According to rev-vdW-DF2, Sr2IrGa2 (space group C2/m) has a density of states within about 0.4 eV of the Fermi level of 0.673 states/eV per atom. At the PBEsol level, a cadmium-on-tin substitution (Cd_{Sn}) in Ti3Sn (space group Pm-3n) (1 in 8) shows a density of states within about 0.4 eV of the Fermi level of 1.465 states/eV per atom.